Relaxed structures from a DFT study of interstitial Ni at the threading edge (a-type) dislocation in GaN (P63mc)

They can include metastable forms and reference structures, such as a clean host or a free molecule. Learned potentials proposed many of the starting structures, and made any amorphous part.

The defect in the dipole's cell (Ga340N340Ni, charge -2, net moment 1.4 μB), relaxed in r2SCAN:
681
Lattice="27.1054 0 -0.0001 1.511 27.6512 -0.0001 0 0 10.3674" pbc="T T T"
Ga 19.521 1.537 0
Ga 16.194 1.6 -0.001
Ga 22.855 1.592 -0.001
Ga 12.819 1.772 0
Ga 26.249 1.76 0.001
Ga 2.557 1.944 0
Ga 9.425 1.954 0
Ga 17.885 4.285 -0.001
Ga 21.16 4.274 -0.001
Ga 4.121 4.737 0.002
Ga 7.867 4.754 0.002
Ga 19.523 7.012 0
Ga 22.716 7.035 -0.001
Ga 16.338 7.072 0
Ga 10.044 7.4 -0.001
Ga 17.976 9.81 0.002
Ga 21.073 9.779 0.002
Ga 14.911 9.938 0.003
Ga 24.162 9.854 0.003
Ga 27.194 10.041 0.003
Ga 11.897 10.127 0.004
Ga 3.012 10.372 -0.001
Ga 8.969 10.412 0
Ga 19.521 12.557 -0.001
Ga 22.576 12.579 -0.001
Ga 16.491 12.685 0.001
Ga 25.593 12.757 0.001
Ga 13.5 12.891 0.002
Ga 1.445 13.053 0.001
Ga 10.526 13.119 0.004
Ga 4.453 13.261 0.004
Ga 7.515 13.282 0.005
Ga 12.073 15.858 0.005
Ga 2.902 15.969 0.005
Ga 9.044 16.01 0.007
Ga 5.971 16.052 0.006
Ga 13.668 18.605 0.003
Ga 1.301 18.684 0.003
Ga 10.608 18.747 0.007
Ga 4.392 18.795 0.006
Ga 7.506 18.815 0.007
Ga 15.416 21.312 0.005
Ga 26.656 21.361 0.005
Ga 2.716 21.501 0.003
Ga 9.099 21.549 0.004
Ga 12.275 21.459 0.003
Ga 5.908 21.565 0.004
Ga 21.033 23.586 0.017
Ga 17.479 23.914 0
Ga 24.593 23.936 0.001
Ga 14.109 24.098 0.001
Ga 27.983 24.124 0.001
Ga 10.792 24.241 0.001
Ga 4.212 24.258 0.001
Ga 7.506 24.298 0.002
Ga 15.93 26.669 0.002
Ga 26.152 26.675 0.002
Ga 2.452 26.857 0.002
Ga 12.544 26.851 0.001
Ga 5.838 27.007 0
Ga 9.172 27.004 0
Ni 21.028 20.503 0.398
N 17.978 9.816 1.948
N 21.077 9.782 1.946
N 24.168 9.86 1.946
N 11.879 10.142 1.949
N 27.21 10.052 1.946
N 3.036 10.374 1.928
N 8.943 10.416 1.93
N 5.989 10.649 1.906
N 19.525 12.563 1.935
N 22.573 12.585 1.934
N 16.499 12.699 1.943
N 25.585 12.771 1.941
N 13.506 12.91 1.947
N 1.438 13.063 1.94
N 10.531 13.132 1.943
N 4.44 13.29 1.935
N 7.527 13.311 1.936
N 21.037 15.294 1.904
N 18.037 15.421 1.929
N 24.031 15.465 1.929
N 15.074 15.677 1.943
N 26.983 15.776 1.94
N 12.081 15.875 1.947
N 2.892 15.986 1.943
N 9.055 16.028 1.946
N 5.972 16.065 1.945
N 19.562 18.088 1.909
N 22.497 18.107 1.909
N 16.67 18.433 1.93
N 25.386 18.492 1.929
N 13.664 18.619 1.947
N 1.305 18.694 1.945
N 4.393 18.801 1.95
N 19.521 1.524 1.966
N 16.194 1.584 1.966
N 22.857 1.572 1.966
N 26.252 1.733 1.965
N 12.816 1.751 1.966
N 2.561 1.92 1.967
N 9.421 1.933 1.968
N 5.995 2.097 1.974
N 17.884 4.276 1.962
N 21.163 4.263 1.961
N 24.468 4.336 1.962
N 14.591 4.371 1.963
N 0.727 4.501 1.964
N 11.246 4.539 1.966
N 4.165 4.714 1.973
N 7.821 4.732 1.974
N 19.524 7.01 1.956
N 22.73 7.032 1.956
N 16.326 7.074 1.957
N 25.951 7.146 1.957
N 13.124 7.212 1.959
N 2.09 7.363 1.955
N 9.895 7.415 1.957
N 5.211 7.798 1.956
N 6.78 7.808 1.957
N 14.906 9.951 1.95
N 7.51 18.821 1.951
N 10.612 18.757 1.95
N 18.484 21.16 1.951
N 23.569 21.184 1.951
N 15.424 21.309 1.959
N 26.646 21.353 1.958
N 2.714 21.493 1.956
N 9.102 21.544 1.957
N 12.279 21.456 1.956
N 5.909 21.558 1.957
N 21.032 23.621 1.992
N 17.479 23.892 1.967
N 24.592 23.909 1.967
N 14.11 24.074 1.962
N 27.983 24.095 1.962
N 4.212 24.236 1.962
N 10.794 24.222 1.962
N 7.507 24.28 1.962
N 19.347 26.449 1.971
N 22.719 26.45 1.971
N 15.929 26.642 1.967
N 26.153 26.643 1.966
N 2.452 26.826 1.965
N 12.545 26.825 1.965
N 5.834 26.98 1.967
N 9.176 26.979 1.967
Ga 19.859 19.932 2.433
Ga 22.199 19.95 2.434
Ga 17.851 0.658 2.591
Ga 21.192 0.658 2.591
Ga 14.47 0.827 2.594
Ga 24.588 0.826 2.594
Ga 0.891 1.009 2.595
Ga 11.082 1.011 2.595
Ga 4.309 1.182 2.592
Ga 7.679 1.183 2.592
Ga 16.221 3.431 2.593
Ga 19.521 3.37 2.593
Ga 22.828 3.417 2.593
Ga 12.884 3.589 2.594
Ga 26.183 3.568 2.594
Ga 2.481 3.757 2.598
Ga 9.5 3.774 2.598
Ga 5.995 3.974 2.599
Ga 17.911 6.118 2.594
Ga 21.134 6.104 2.594
Ga 14.69 6.213 2.594
Ga 24.37 6.175 2.593
Ga 0.525 6.334 2.593
Ga 11.452 6.377 2.594
Ga 3.816 6.532 2.595
Ga 8.177 6.553 2.596
Ga 19.52 8.849 2.595
Ga 16.404 8.915 2.597
Ga 22.648 8.87 2.596
Ga 25.754 8.981 2.598
Ga 13.325 9.053 2.599
Ga 1.699 9.185 2.6
Ga 10.293 9.244 2.6
Ga 4.611 9.552 2.595
Ga 7.378 9.568 2.595
Ga 21.057 11.614 2.592
Ga 17.981 11.651 2.594
Ga 24.129 11.694 2.594
Ga 14.944 11.795 2.597
Ga 27.152 11.894 2.595
Ga 11.946 11.993 2.597
Ga 3.008 12.194 2.596
Ga 8.973 12.236 2.597
Ga 5.988 12.403 2.598
Ga 19.513 14.386 2.583
Ga 22.573 14.407 2.583
Ga 16.494 14.535 2.592
Ga 25.587 14.605 2.591
Ga 13.52 14.761 2.594
Ga 1.442 14.895 2.594
Ga 10.527 14.964 2.597
Ga 4.449 15.094 2.599
Ga 7.507 15.115 2.6
Ga 21.036 17.092 2.56
Ga 18.041 17.246 2.58
Ga 24.029 17.29 2.58
Ga 15.115 17.528 2.588
Ga 26.951 17.616 2.588
Ga 12.103 17.714 2.596
Ga 2.872 17.81 2.597
Ga 5.956 17.887 2.598
Ga 9.048 17.852 2.598
Ga 16.91 20.255 2.601
Ga 25.154 20.307 2.601
Ga 1.161 20.52 2.597
Ga 13.814 20.453 2.596
Ga 4.326 20.63 2.596
Ga 10.671 20.589 2.596
Ga 7.503 20.652 2.596
Ga 19.128 22.902 2.585
Ga 22.937 22.923 2.585
Ga 15.736 23.124 2.586
Ga 26.344 23.163 2.586
Ga 2.579 23.321 2.59
Ga 12.416 23.287 2.59
Ga 5.87 23.393 2.592
Ga 9.138 23.38 2.592
Ga 21.032 25.522 2.586
Ga 17.589 25.717 2.594
Ga 24.483 25.731 2.594
Ga 14.195 25.904 2.593
Ga 27.896 25.921 2.593
Ga 4.173 26.074 2.592
Ga 7.505 26.123 2.592
Ga 10.831 26.063 2.592
N 20.237 19.87 4.444
N 21.822 19.882 4.445
N 17.914 6.124 4.548
N 21.127 6.111 4.547
N 14.714 6.215 4.547
N 24.346 6.182 4.546
N 0.444 6.327 4.543
N 11.536 6.366 4.544
N 3.559 6.495 4.524
N 8.439 6.515 4.525
N 19.517 8.843 4.54
N 16.406 8.905 4.541
N 22.642 8.864 4.539
N 13.343 9.04 4.541
N 25.739 8.971 4.538
N 1.661 9.168 4.535
N 10.334 9.223 4.537
N 4.539 9.539 4.506
N 7.453 9.555 4.507
N 17.97 11.633 4.533
N 21.056 11.598 4.532
N 24.138 11.676 4.532
N 14.938 11.779 4.538
N 27.158 11.88 4.536
N 11.942 11.974 4.54
N 3.005 12.19 4.527
N 8.979 12.231 4.529
N 5.99 12.368 4.517
N 19.501 14.355 4.516
N 22.586 14.377 4.516
N 16.489 14.524 4.53
N 25.594 14.596 4.529
N 13.511 14.74 4.539
N 1.45 14.884 4.533
N 10.519 14.952 4.538
N 4.456 15.077 4.533
N 7.5 15.098 4.534
N 21.038 17.02 4.477
N 18.072 17.246 4.508
N 24.001 17.291 4.508
N 15.132 17.511 4.535
N 26.936 17.605 4.533
N 12.107 17.701 4.542
N 2.868 17.799 4.539
N 9.044 17.841 4.542
N 5.953 17.879 4.541
N 17.094 20.24 4.549
N 24.974 20.296 4.548
N 28.208 20.516 4.55
N 4.308 20.63 4.549
N 10.687 20.585 4.55
N 7.502 20.651 4.549
N 17.847 0.688 4.56
N 21.196 0.689 4.56
N 14.47 0.851 4.558
N 24.587 0.854 4.557
N 0.888 1.037 4.558
N 11.084 1.034 4.559
N 4.313 1.213 4.563
N 7.675 1.212 4.563
N 16.221 3.45 4.555
N 19.52 3.39 4.555
N 22.827 3.439 4.554
N 12.892 3.605 4.555
N 26.174 3.588 4.554
N 2.466 3.773 4.561
N 9.516 3.785 4.562
N 5.996 4.035 4.574
N 13.874 20.445 4.551
N 19.192 22.936 4.558
N 22.876 22.957 4.557
N 15.762 23.13 4.553
N 26.319 23.173 4.553
N 2.57 23.333 4.553
N 12.424 23.295 4.554
N 5.867 23.403 4.553
N 9.139 23.388 4.553
N 21.032 25.567 4.568
N 17.596 25.738 4.561
N 24.476 25.755 4.561
N 14.199 25.923 4.557
N 27.892 25.945 4.557
N 4.175 26.098 4.557
N 7.505 26.14 4.556
N 10.828 26.083 4.558
Ga 4.884 7.714 5.09
Ga 7.11 7.729 5.092
Ga 19.521 1.542 5.184
Ga 16.192 1.604 5.184
Ga 22.857 1.595 5.184
Ga 12.821 1.769 5.184
Ga 26.247 1.756 5.185
Ga 2.555 1.941 5.184
Ga 9.427 1.951 5.184
Ga 5.995 2.129 5.181
Ga 17.884 4.286 5.183
Ga 21.161 4.275 5.183
Ga 14.597 4.381 5.182
Ga 24.461 4.351 5.182
Ga 0.707 4.51 5.179
Ga 11.266 4.544 5.179
Ga 4.12 4.736 5.185
Ga 7.868 4.753 5.186
Ga 19.523 7.013 5.184
Ga 22.717 7.036 5.183
Ga 16.337 7.073 5.184
Ga 25.906 7.147 5.182
Ga 13.17 7.207 5.182
Ga 1.943 7.353 5.183
Ga 10.045 7.4 5.183
Ga 17.976 9.81 5.186
Ga 21.073 9.778 5.186
Ga 14.913 9.943 5.187
Ga 24.162 9.855 5.187
Ga 27.192 10.046 5.187
Ga 11.897 10.128 5.188
Ga 3.011 10.374 5.184
Ga 8.97 10.413 5.184
Ga 5.99 10.572 5.173
Ga 19.52 12.554 5.184
Ga 22.578 12.576 5.184
Ga 16.497 12.695 5.185
Ga 25.587 12.768 5.185
Ga 13.502 12.895 5.187
Ga 1.443 13.056 5.186
Ga 10.527 13.121 5.188
Ga 4.452 13.263 5.188
Ga 7.515 13.283 5.189
Ga 21.038 15.273 5.181
Ga 18.052 15.429 5.179
Ga 24.019 15.475 5.179
Ga 15.076 15.664 5.185
Ga 26.983 15.768 5.185
Ga 12.078 15.86 5.189
Ga 2.897 15.971 5.189
Ga 9.046 16.012 5.191
Ga 5.97 16.053 5.19
Ga 19.647 18.109 5.154
Ga 22.415 18.128 5.156
Ga 16.722 18.412 5.191
Ga 25.337 18.474 5.192
Ga 13.691 18.603 5.19
Ga 1.28 18.682 5.19
Ga 10.618 18.746 5.191
Ga 4.383 18.795 5.191
Ga 7.506 18.815 5.191
Ga 18.834 21.103 5.174
Ga 23.226 21.128 5.173
Ga 15.549 21.289 5.181
Ga 26.526 21.337 5.181
Ga 2.672 21.493 5.186
Ga 9.111 21.546 5.187
Ga 12.321 21.451 5.186
Ga 5.898 21.562 5.187
Ga 21.032 23.681 5.193
Ga 17.514 23.889 5.187
Ga 24.558 23.909 5.188
Ga 14.132 24.08 5.184
Ga 27.96 24.106 5.184
Ga 10.801 24.234 5.185
Ga 4.204 24.251 5.185
Ga 7.506 24.293 5.185
Ga 19.347 26.477 5.186
Ga 22.718 26.48 5.186
Ga 15.937 26.659 5.186
Ga 26.144 26.665 5.187
Ga 2.447 26.849 5.185
Ga 12.55 26.844 5.185
Ga 5.836 27.003 5.184
Ga 9.174 27 5.184
N 19.521 1.523 7.149
N 12.817 1.75 7.149
N 26.252 1.732 7.148
N 17.884 4.276 7.145
N 21.163 4.263 7.145
N 24.468 4.336 7.146
N 14.591 4.37 7.147
N 0.727 4.5 7.148
N 11.246 4.539 7.149
N 19.524 7.011 7.139
N 22.73 7.033 7.139
N 16.326 7.074 7.141
N 25.951 7.147 7.14
N 13.124 7.212 7.142
N 2.09 7.363 7.138
N 9.895 7.415 7.14
N 5.211 7.798 7.139
N 6.78 7.808 7.14
N 17.978 9.818 7.132
N 21.077 9.784 7.13
N 24.168 9.862 7.13
N 14.907 9.952 7.134
N 11.879 10.143 7.133
N 27.21 10.053 7.129
N 3.035 10.375 7.112
N 8.943 10.416 7.113
N 5.989 10.649 7.09
N 19.525 12.566 7.119
N 22.572 12.588 7.119
N 16.501 12.702 7.125
N 25.583 12.774 7.123
N 13.507 12.911 7.131
N 1.438 13.064 7.124
N 10.532 13.132 7.127
N 4.439 13.29 7.118
N 7.527 13.311 7.119
N 21.036 15.305 7.102
N 18.041 15.429 7.109
N 24.027 15.473 7.108
N 15.075 15.68 7.128
N 26.981 15.779 7.125
N 12.082 15.876 7.13
N 2.891 15.987 7.127
N 9.056 16.028 7.129
N 5.972 16.065 7.129
N 19.568 18.117 7.056
N 22.491 18.137 7.057
N 16.676 18.435 7.124
N 25.38 18.494 7.123
N 13.669 18.618 7.13
N 1.3 18.693 7.129
N 4.391 18.801 7.133
N 7.51 18.821 7.134
N 10.614 18.756 7.133
N 18.564 21.141 7.085
N 23.489 21.164 7.084
N 15.448 21.308 7.121
N 26.622 21.351 7.12
N 2.705 21.491 7.134
N 9.104 21.544 7.138
N 12.288 21.455 7.135
N 5.907 21.558 7.138
N 17.482 23.882 7.149
N 24.589 23.899 7.148
N 14.111 24.071 7.144
N 27.981 24.092 7.143
N 4.211 24.234 7.144
N 10.795 24.221 7.145
N 7.507 24.279 7.145
N 15.93 26.639 7.149
N 26.152 26.64 7.149
N 2.452 26.825 7.147
N 12.545 26.824 7.148
N 16.195 1.582 7.151
N 22.856 1.57 7.151
N 2.561 1.919 7.151
N 9.421 1.933 7.151
N 5.995 2.097 7.158
N 4.165 4.713 7.156
N 7.821 4.732 7.157
N 21.031 23.613 7.171
N 19.349 26.445 7.158
N 22.716 26.446 7.158
N 5.834 26.979 7.15
N 9.177 26.979 7.15
Ga 21.036 17.122 7.739
Ga 17.852 0.655 7.778
Ga 21.191 0.654 7.778
Ga 14.471 0.825 7.777
Ga 24.587 0.824 7.777
Ga 0.89 1.008 7.778
Ga 11.082 1.01 7.778
Ga 4.309 1.181 7.775
Ga 7.679 1.182 7.775
Ga 16.221 3.43 7.777
Ga 19.521 3.369 7.777
Ga 22.827 3.416 7.777
Ga 12.884 3.588 7.777
Ga 26.183 3.567 7.777
Ga 2.481 3.757 7.781
Ga 9.5 3.773 7.781
Ga 5.995 3.974 7.782
Ga 17.911 6.118 7.778
Ga 21.134 6.103 7.778
Ga 14.69 6.213 7.778
Ga 24.37 6.175 7.777
Ga 0.525 6.334 7.777
Ga 11.452 6.377 7.777
Ga 3.816 6.532 7.778
Ga 8.177 6.553 7.78
Ga 19.52 8.85 7.779
Ga 16.405 8.915 7.781
Ga 22.647 8.871 7.779
Ga 25.753 8.982 7.781
Ga 13.326 9.054 7.782
Ga 1.698 9.186 7.783
Ga 10.293 9.244 7.784
Ga 4.61 9.552 7.778
Ga 7.378 9.568 7.778
Ga 21.057 11.616 7.776
Ga 17.981 11.653 7.778
Ga 24.129 11.696 7.778
Ga 14.946 11.796 7.78
Ga 27.15 11.896 7.778
Ga 11.946 11.994 7.78
Ga 3.007 12.195 7.78
Ga 8.973 12.237 7.781
Ga 5.988 12.404 7.781
Ga 19.511 14.391 7.77
Ga 22.574 14.412 7.77
Ga 16.498 14.54 7.774
Ga 25.582 14.61 7.774
Ga 13.521 14.762 7.778
Ga 1.44 14.896 7.779
Ga 10.527 14.965 7.781
Ga 4.448 15.095 7.783
Ga 7.507 15.115 7.783
Ga 18.061 17.259 7.765
Ga 24.008 17.302 7.766
Ga 15.12 17.53 7.779
Ga 26.947 17.618 7.78
Ga 12.105 17.715 7.78
Ga 2.87 17.811 7.781
Ga 5.955 17.888 7.782
Ga 9.048 17.853 7.782
Ga 19.898 19.94 7.756
Ga 22.159 19.959 7.757
Ga 16.944 20.267 7.762
Ga 25.119 20.32 7.762
Ga 1.147 20.522 7.769
Ga 13.827 20.455 7.769
Ga 4.322 20.63 7.775
Ga 10.675 20.59 7.775
Ga 7.503 20.652 7.777
Ga 19.124 22.886 7.782
Ga 22.94 22.907 7.781
Ga 15.734 23.121 7.77
Ga 26.346 23.16 7.77
Ga 2.579 23.319 7.773
Ga 12.416 23.286 7.772
Ga 5.87 23.392 7.775
Ga 9.138 23.379 7.775
Ga 21.031 25.506 7.784
Ga 17.589 25.711 7.775
Ga 24.483 25.725 7.775
Ga 14.195 25.903 7.774
Ga 27.896 25.92 7.775
Ga 4.173 26.073 7.775
Ga 7.505 26.122 7.775
Ga 10.831 26.062 7.775
N 17.85 0.678 9.745
N 21.193 0.679 9.745
N 14.467 0.858 9.74
N 24.59 0.862 9.74
N 0.891 1.043 9.741
N 11.082 1.04 9.742
N 4.314 1.217 9.746
N 7.675 1.215 9.746
N 16.222 3.447 9.738
N 19.52 3.387 9.739
N 22.825 3.437 9.738
N 12.892 3.607 9.738
N 26.175 3.591 9.737
N 2.467 3.775 9.745
N 9.515 3.788 9.745
N 17.915 6.123 9.732
N 21.127 6.11 9.731
N 14.714 6.214 9.731
N 24.345 6.181 9.73
N 0.445 6.328 9.727
N 11.536 6.366 9.727
N 3.56 6.495 9.707
N 8.439 6.515 9.709
N 19.517 8.842 9.724
N 16.406 8.904 9.725
N 22.641 8.863 9.723
N 13.341 9.037 9.724
N 25.738 8.97 9.722
N 1.663 9.166 9.718
N 10.333 9.222 9.721
N 4.54 9.538 9.69
N 7.453 9.554 9.691
N 17.971 11.633 9.717
N 21.056 11.598 9.715
N 24.137 11.676 9.716
N 14.933 11.771 9.721
N 27.163 11.872 9.718
N 11.939 11.971 9.723
N 3.007 12.187 9.711
N 8.978 12.229 9.713
N 5.99 12.367 9.701
N 19.5 14.359 9.702
N 22.587 14.381 9.702
N 16.472 14.504 9.712
N 25.611 14.575 9.711
N 13.503 14.735 9.722
N 1.457 14.878 9.717
N 10.515 14.949 9.721
N 4.46 15.074 9.716
N 7.5 15.095 9.717
N 21.037 17.066 9.664
N 18.017 17.199 9.691
N 24.055 17.244 9.691
N 15.099 17.501 9.721
N 26.968 17.596 9.718
N 12.091 17.697 9.725
N 2.883 17.795 9.722
N 9.039 17.839 9.725
N 5.957 17.876 9.724
N 19.632 19.823 9.655
N 22.434 19.847 9.655
N 16.85 20.262 9.709
N 25.215 20.32 9.709
N 13.789 20.447 9.726
N 1.185 20.519 9.724
N 4.334 20.629 9.729
N 10.659 20.585 9.73
N 7.501 20.65 9.73
N 19.101 22.934 9.745
N 22.966 22.959 9.745
N 15.721 23.147 9.741
N 26.36 23.191 9.74
N 2.586 23.34 9.737
N 12.408 23.302 9.738
N 5.871 23.406 9.736
N 9.134 23.391 9.737
N 17.582 25.755 9.741
N 24.49 25.773 9.741
N 14.189 25.936 9.739
N 27.902 25.959 9.739
N 4.179 26.104 9.74
N 7.505 26.144 9.74
N 10.824 26.089 9.741
N 5.996 4.037 9.758
N 21.032 25.517 9.76
Ga 4.885 7.713 10.274
Ga 7.111 7.728 10.275
Ga 21.038 15.298 10.347
Ga 19.578 18.093 10.346
Ga 22.482 18.116 10.346
Ga 5.995 2.131 10.365
Ga 14.598 4.38 10.365
Ga 24.46 4.35 10.365
Ga 0.707 4.512 10.363
Ga 11.265 4.545 10.363
Ga 25.906 7.146 10.365
Ga 13.17 7.205 10.365
Ga 1.944 7.351 10.366
Ga 5.99 10.572 10.357
Ga 18.03 15.409 10.362
Ga 24.04 15.454 10.363
Ga 15.068 15.659 10.366
Ga 26.99 15.763 10.366
Ga 16.688 18.418 10.351
Ga 25.369 18.481 10.351
Ga 18.512 21.122 10.353
Ga 23.546 21.152 10.353
Ga 19.35 26.46 10.366
Ga 22.715 26.462 10.366
